1. fluorinated anatase TiO2(101) (10.3 F nm⁻²), ligand transfer F* + TiCl4 → Cl* + TiFCl3, which hands Cl to a top Ti atom (originally bonded to 4 O and 2 F), 1.16 nm² cell: HSE06-D3(BJ)//r2SCAN+rVV10 (remark: r2SCAN+rVV10 missed its lab check on barriers; a lower path may exist) activation energy Ea, referenced to the adsorbed state 0.82 eV, ETS − E_separated reactants 0.27 eV, barrier for the reverse step, starting from the adsorbed products 0.84 eV, highest overall barrier between any state and a later state, with the desorption step counted 0.82 eV
2. Si(100)-(2×1), with one H on each dimer atom, etch step (*Si)2(*SiH)SnF + HF(g) → (*Si)(*SiH)SnF2 + *SiH (HF breaking the Sn-Si back bond; Sn in place of the reacting Si atom), 1.18 nm² cell: rev-vdW-DF2//r2SCAN+rVV10 (remark: r2SCAN+rVV10 missed its lab check on barriers) forward barrier from the adsorbed state 1.51 eV, energy of the transition state with respect to the infinitely separated reactants 0.92 eV, reverse barrier height 0.96 eV
3. (100) crystal plane of beta-phase ZrF4, as a surface, ligand transfer F* + AlCl3 → Cl* + AlFCl2, which hands Cl to a top Zr atom (originally bonded to 6 F), 1.54 nm² cell: ωB97M-V//r2SCAN+rVV10 (remark: r2SCAN+rVV10 missed its lab check on barriers; a higher saddle may lie on the way; a lower path may exist) activation energy Ea, referenced to the adsorbed state 0.05 eV, ETS − E_separated reactants -1.70 eV, barrier for the reverse step, starting from the adsorbed products 0.14 eV, highest overall barrier between any state and a later state, with the desorption step counted 1.89 eV
4. α-cristobalite SiO2(101) slab with 4.9 single Si–OH groups per square nanometer of surface, reaction O-SiH2(NEt2)* + NH2 → O-SiH(NEt2)* + NH3 (hydrogen abstraction by a radical; following O-H* + SiH2(NEt2)2 → O-SiH2(NEt2)* + HNEt2; the grafted Si is bonded to one O of the surface), 1.63 nm² cell: r2SCAN+rVV10 (remark: not checked against measurements; depends by tenths of an eV on whether the radical is hydrogen-bonded; depends on whether the radical takes a hydrogen bond) forward barrier from the adsorbed state 0.08 eV, barrier height measured from the separated reactants -0.31 eV, ΔE‡_rev (adsorbed products → TS) 0.99 eV, overall barrier height including desorption, max(Ej − Ei) over all states i and later states j 0.56 eV
5. Cl-covered Si(001)-2×1, strained by −1.5% in its plane, reaction C (second layer) + Si (top layer) → C (top layer) + Si (second layer) (direct exchange between the top two layers; the two bonded atoms swap places directly, with no adatom or vacancy to help), 2.29 nm² cell: rev-vdW-DF2//r2SCAN+rVV10 (remark: not checked against measurements) reaction barrier 3.23 eV, reverse activation barrier with an intermediate as starting state 1.99 eV
6. a-Al2O3 (7.2 OH/nm²), reaction C2H5S2* + H* → ethanedithiol at a full inhibitor layer of 1,2-ethanedithiol (bound by ethanedithiol + OH* → C2H5S2* + H2O; 2.7 per nm²), 1.11 nm² cell: rev-vdW-DF2//r2SCAN+rVV10 (remark: r2SCAN+rVV10 missed its lab check on layers' densities and losses; one patch of a glass that a learned potential made; the reference surface relaxed to a lower form; the slab has a lower form) activation energy barrier 0.27 eV, reaction energy before product desorption -0.03 eV, reaction energy to the separated products 1.01 eV, E_des of the gaseous product 1.04 eV
7. Cl-covered Ru(0001) (1.0 Cl atoms per nm² on the terrace), etch step *RuO2Cl + *Cl → RuO2Cl2(g) (the Ru is an adatom, and takes Cl from the terrace), 1.01 nm² cell: r2SCAN+rVV10 (remark: not checked against measurements; no saddle was found; the initial surface has a lower form) activation energy Ea 6.47 eV
8. hydroxylated monoclinic ZrO2(-111) with 4.5 bridging OH nm⁻², reaction C4H12NOSi* + H2O → C4H13NOSi + OH* at a full inhibitor layer of bis(dimethylamino)dimethylsilane (bound by SiMe2(NMe2)2 + H* → SiC4H12N* + C2H7N; 2.3 per nm²), 1.33 nm² cell: rev-vdW-DF2//r2SCAN+rVV10 (remark: r2SCAN+rVV10 missed its lab check on layers' densities and losses; a higher saddle may lie on the way) activation energy Ea referenced to the adsorbed state 1.41 eV, energy of the transition state with respect to the separated reactants 0.52 eV